| Compound | Method | ΔG(*OH) [eV] | Overpotential for water oxidation to O₂ [V] | ΔG(OH* → O*) [eV] | abs(ΔG_O* − ΔG_OH* − 1.6 eV) [eV] |
|---|---|---|---|---|---|
| 12R-Ba4CeMn3O12 | r2SCAN+U | 1.31 | 0.98 | 2.21 | 0.61 |